Computed values

[rev-vdW-DF2] RuH(PF3)3* → Ru(PF3)3* + H* on Al/Ru-terminated RuAl(110) (remark: the saddle has no imaginary mode on a rigid slab): Ru-H bond length in the transition state (breaking bond) = 2.03 Å, net adsorbate charge at the transition state from Bader analysis = -1.08 e, ΔZPE‡ (forward) = -0.04 eV